Computed values

monoclinic AlTaO4 (aluminum orthotantalate) [C2/m] by r²SCAN (remark: doubtful: it includes the strain energy of another functional's geometry) => ΔEf -3.24 eV per atom
orthorhombic Cu1 Hg3 S4 [Pmm2] by GGA-PBEsol => ΔEf -0.15 eV per atom
In2Al3P2As3 [R3m] by PET-OMat-S (machine-learned potential) => ΔEf -0.39 eV per atom
corundum-type gallium sesquioxide by r²SCAN (remark: doubtful: it includes the strain energy of another functional's geometry) => ΔEf -2.10 eV per atom; vs experiment: Ga2O3 (C2/m): formation enthalpy = -1083.3 kJ/mol, or -2.2455 eV/atom (298 K)
NaGaF4 [Cmcm] by PET-MAD-S 1.6 (machine-learned potential) => ΔEf -2.98 eV per atom
monoclinic C1 N2 Nb4 Ta2 [C2] by GGA-PBE => ΔEf -0.85 eV per atom
triclinic Cl7 F1 I3 Sb1 [P1] by PBE+D3(BJ) => ΔEf -0.78 eV per atom
triclinic Br2 Cl6 Ta1 Y1 [P1] by LDA (remark: doubtful: it includes the strain energy of another functional's geometry) => ΔEf -1.86 eV per atom